We ran rev-vdW-DF2//r²SCAN+rVV10 on the reaction [C5H4N]* + HfCl4 → Cl* + [C5H4N]HfCl3* at a full inhibitor layer of pyridine (bound by pyridine → C5H4N* + H*; 3.8 per nm²), less one molecule per cell, on pristine C54-TiSi₂(001) (A = 1.57 nm² per cell) (remark: not checked against measurements; the slab has a lower form) and found that its ΔE_rxn (separated reactants → adsorbed products) is 0.00 eV.

We ran hybrid DFT (HSE06) on vacant O site near the boundary between non-crystalline SiO₂ and non-crystalline InGaZnO₄ (model 2) (0.5 Å deep in the a-InGaZnO₄ layer measured from interface 2, bonded to 2 In and 1 Si) (remark: one site in one model) and found that its integrated spin density in charge state 0 is 0.00 μ_B and its smallest Si-In spacing across the vacancy for defect charge 0 is 2.67 Å.

We ran rev-vdW-DF2 on a pseudomorphic Mo film on Ta(100) (remark: the same calculation in r2SCAN+rVV10 missed its lab check on wetting) and found that its differential formation energy per atom of monolayer 1, unstrained bulk metal reference (wetting if negative) is 0.20 eV, its differential formation energy per atom of monolayer 2 (reference: unstrained bulk metal) is 0.08 eV, its differential formation energy per atom of monolayer 3 (reference: unstrained bulk metal) is 0.19 eV, its Δγ for the first monolayer, bulk-metal reference is 0.29 J m⁻², its Eb per atom at 1 ML vs. free atoms (positive = bound) is 6.56 eV and its first-monolayer subsurface energy relative to the surface overlayer, per atom (negative if burial is favoured) is -0.47 eV.

We ran optB88-vdW//rev-vdW-DF2 on the decomposition of adsorbed Mo(NH)Br₂ to adsorbed MoBr₂ and NH over the Mo/N-terminated (001) surface of β-Mo₂N (remark: this method puts whole depositions too far uphill) and found that its reaction energy E_rxn, non-interacting separate adsorbates is -0.24 eV.

When Al–Cl scission in adsorbed Al(CH₃CH(CH₂)CH₃)3Cl yielding surface-bound Al(CH₃CH(CH₂)CH₃)3 and Cl fragments on Al/Ir-terminated IrAl(110) is calculated with harmonic transition-state theory on RPBE//rev-vdW-DF2 (remark: the barrier may be far too high, as the path may not begin at the reactant's lowest pose; only an estimate, as no saddle converged), the log10(k_rev/s⁻¹) at 300 °C, per site at unit coverages is 1.8.

We ran r²SCAN with a full core hole on an O atom (neighbours Ga at 2.11 Å (which has 5 O), In at 2.11 Å (6 O), In at 2.22 Å (5 O), In at 2.28 Å (7 O)) in indium gallium oxide (amorphous, 1 In per 1 Ga) (quenched structure 4, no defects, broadening of 1 eV, energy axis shifted so the ZnO peak matches experiment) (remark: such values missed their lab check; a learned potential made the glass) and found that its onset energy of the oxygen K-edge NEXAFS spectrum at the 0.25 Mb level is 531.75 eV, its E_centroid (O K-edge XAS, 528–548 eV) is 538.06 eV, its photon energy of the 1st of 2 absorption maxima at the oxygen K edge is 533.6 eV and its energy of the 2nd of 2 maxima in the oxygen K-edge X-ray absorption spectrum is 538.1 eV.

When the band of the antisymmetric C-H stretch of CH3 bonded to C (6 modes per cell) at the reacting site after the step Si-H* + Hf(NEtMe)4 → Si-Hf(NEtMe)3* + HNEtMe on Si(111), with one H on each top Si atom (1.2 nm² cell) is calculated with rev-vdW-DF2 (remark: the product may have lower forms), the average length of the stretching bonds is 1.102 Å.

When the reaction [C2H3O2]* + Ru(C6H6)(chd) → [C2H3O2]Ru(C6H6)* + chd (Ru(C6H6)(chd) = (benzene)(1,3-cyclohexadiene)ruthenium) at a full inhibitor layer of acetic acid (bound by AcOH + NH2* → C2H3O2* + NH3; 4.3 per nm²), less one molecule per cell, on amorphous Si₃N₄ with 4.3 NH₂ and 4.3 NH per 100 Å² of surface (A = 1.16 nm² per cell) is calculated with HSE06-D3(BJ)//r²SCAN+rVV10 (remark: not checked against measurements; its edge-sharing tetrahedra may be unusually reactive; one patch of a glass that a learned potential made; the slab has a lower form), the net reaction energy with reactants and products at infinite separation is 2.44 eV.

We ran optB88-vdW//rev-vdW-DF2 on the reaction MoCl5* → MoCl4* + Cl* on Mo(110) precovered with 3.6 CH3 per nm² (1.12 nm² cell) (remark: the same calculation in rev-vdW-DF2 missed its lab check on clean surfaces' barriers; the saddle has no imaginary mode on a rigid slab; the layer rearranges into a higher form than its reference, and a lower one may exist; the clean surface's value is doubtful) and found that its transition-state energy relative to that on the clean surface, both referenced to the gas phase is 0.22 eV.

We ran rev-vdW-DF2 on an adlayer of CoCp on Si-terminated CoSi2(111) (in-plane cell area 1.49 nm²) and found that its Φ at 2.7 adsorbates per nm² is 3.42 eV, its average net Bader charge on each adsorbate at 2.7 nm^-2 is 0.03 e, its Φ at 3.4 adsorbates per nm² is 4.17 eV, its average net Bader charge on each adsorbate at 3.4 nm^-2 is -0.12 e, its Φ at 4.0 adsorbates per nm² is 4.52 eV and its average net Bader charge on each adsorbate at 4.0 nm^-2 is -0.26 e.

We ran DFT (PBEsol) on wurtzite Al₀.₆₇Sc₀.₃₃N doped with 16.7% Y on the cation sites ((0001) layer biaxially strained by -2%, one Al₂₄Sc₁₆Y₈N₄₈ quasirandom cell, no configurational averaging) (remark: not checked against measurements) and found that its lattice constant a is 3.344 Å and its c-axis lattice constant is 5.119 Å.

We ran transition-state theory on rev-vdW-DF2//r²SCAN+rVV10 on benzaldehyde adsorbed on W (110), bare (lateral cell area 1.13 nm², under 10 Pa of gas) (remark: this method missed its lab check on desorption) and found that its log10(equilibrium coverage) of the molecularly adsorbed species at 250 °C, as a fraction of sites and with reactions neglected is 0.0.

We ran r²SCAN ΔSCF on r²SCAN+rVV10 geometries on a Cl atom (in Cl3Hf; bonded to Hf, and to Ti of the surface; one of 2 alike) of the adsorbed product of the step HfCl4 → HfCl3* + Cl* on TiO₂(101) (anatase, clean surface) (adsorbed at an areal density of 0.86/nm²) (remark: not checked against measurements; the product may have lower forms) and found that its chemical shift ΔEb of the chlorine 2p3/2 binding energy relative to chlorine bonded to hafnium in HfCl₄ vapour is -2.40 eV, its initial-state Cl 2p3/2 chemical shift referenced to Hf-bonded Cl in the free HfCl₄ molecule is -0.88 eV and its final-state term of ΔBE(Cl 2p3/2) vs. gas-phase HfCl₄ (reference Cl bonded to Hf) is -1.52 eV.

When an ordered monolayer of the thiol C6H5F9S (R-SH → RS* + H*, R = 1H,1H,2H,2H-perfluorohexyl, H* on a surface anion) on bare (111)-oriented Cu₂O surface (grafting density 2.15 molecules/nm², 2 per simulation cell) is calculated with rev-vdW-DF2 (remark: this kind of calculation missed its lab check; such changes were mostly too negative; a non-stoichiometric surface may be more stable; includes a rearrangement of the surface), the work function change upon coating (vacuum level shift, no band bending) is -0.24 eV.

We ran r²SCAN-D4//PBE0-D3(BJ) on the gas-phase reaction Al(N(CH3)2)2Cp → AlH(N(CH3)2)Cp + CH3NCH2 (remark: not checked against measurements) and found that its molar reaction enthalpy at 298 K is 149.6 kJ mol⁻¹.

When the reaction O-[C5H13O2Si]* + MoOCl4 → O-MoCl4(O[C5H13O2Si])* at a full inhibitor layer of trimethoxy(propyl)silane (bound by Si(nPr)(OMe)3 + H* → SiC5H13O2* + CH4O; 2.8 per nm²), less one molecule per cell, on a-SiO₂ with a surface OH coverage of 4.1 per nm² (lateral cell area 1.45 nm², under 10 Pa of gas) is calculated with transition-state theory on rev-vdW-DF2//r²SCAN+rVV10 (remark: not checked against measurements; an unconfirmed saddle; one patch of a glass that a learned potential made; the slab has a lower form; with estimated vibrations), the log k (base 10, k in s⁻¹) for the surface reaction from the adsorbed state at 400 °C is -6.4.

When an O₂ molecule at an interstitial site in amorphous InGaZnO with an In:Ga:Zn ratio of 1:3:2 (site next to a void, relaxing at q = 0 to triplet O₂ with no O–metal bonds, Fermi level at the CBM, referenced to gas-phase O₂) is calculated with DFT (r2SCAN) (remark: a learned potential made the glass; not checked against measurements, and a related check on crystals missed; without dispersion; one site in one model), the energy of formation for charge state 0 is 0.59 eV, the energy of formation for charge state -1 is 0.18 eV and the energy of formation for charge state -2 is -0.78 eV.

We ran ωB97X-D3(BJ) on gaseous SrCp2⁻ (doublet, anion of: bis(cyclopentadienyl)strontium) and found that its minimum center–ligand bond length r(Sr–C) is 2.808 Å, its center-to-ligand d_max(Sr–C) is 2.830 Å and its ∠(Cp_cent–Sr–Cp_cent) is 127 °.

When sphalerite-type GaN with 12.5% Be occupancy of the cation sites and a compensating vacancy fraction of 4.17% on the N sites (fully relaxed Ga₄₂Be₆N₄₆ supercell, one special quasi-random structure) is calculated with r²SCAN+rVV10 (remark: not checked against measurements), the lattice constant a is 4.449 Å.

We ran r²SCAN-D4//ωB97X-D3(BJ) on Cl⁺ fragment ion production via e⁻ + ScCl₃ → ScCl₂ + Cl⁺ + 2e⁻ in the gas phase (remark: not checked against measurements) and found that its thermochemical threshold at 0 K is 18.31 eV.

We ran DFT (r2SCAN) on an O atom (bonded to 3 In; 2.85 Å from the defect) at interstitial H (charge -1; as a hydroxyl; nearest metals In at 2.3 Å, In at 2.6 Å, In at 2.7 Å, In at 2.8 Å and In at 3.0 Å) in amorphous In₂O₃ (remark: not checked against measurements; a learned potential made the glass; it may ionize in a larger cell; metals trap two of the electrons, and in HSE06 such forms are almost never as stable as charge +1; includes a lasting rearrangement of the glass; without the cell's charged background, about 0.2 eV higher per unit of positive charge; with the core hole its sign may differ) and found that its initial-state oxygen 1s core-electron binding energy minus its mean value in the film without defects is -0.59 eV and its O 1s binding energy shift in the initial-state approximation, relative to the same atom without the defect is -0.09 eV.

When an O atom (in C5MoO5; bonded to C; O-C 1.13 Å) of reacted Mo(CO)6 (split into C5MoO5 (on Ir and O) and CO (on Ir)) on Ir(111), with a quarter layer of O in fcc hollows (2×2) (coverage 0.98 per nm²) is calculated with RPBE ΔSCF on r²SCAN+rVV10 geometries (remark: not checked against measurements; other products may be lower; a charge-transfer final state, so the main line may lie higher), the O 1s XPS chemical shift (work function of the adsorbate-free surface added) from O bound to C in gas-phase molybdenum hexacarbonyl is -1.47 eV.

When the 14 O atoms (those within 4 Å of the defect) at interstitial H (charge -1; as H on metal; nearest metals Zn at 1.6 Å, In at 2.1 Å, Zn at 2.8 Å, In at 3.0 Å and Ga at 3.3 Å) in amorphous InGaZnO₄ is calculated with DFT (r2SCAN) (remark: not checked against measurements; a learned potential made the glass; usually not the lowest form at this charge; without the cell's charged background, about 0.2 eV higher per unit of positive charge), the mean O 1s ΔBE (initial state, same atoms, defective minus defect-free) is 0.07 eV.

We ran optB88-vdW//rev-vdW-DF2 on the reaction N2* → 2 N* on Sc/Si-terminated ScSi(010) (axes c < a < b) (remark: the same calculation in rev-vdW-DF2 missed its lab check; an earlier saddle may be higher; no saddle was found on the path) and found that its energy of the highest point on the proposed path relative to the adsorbed reactant is 0.15 eV and its highest energy on the proposed pathway, relative to the vapour-phase reactant is -0.67 eV.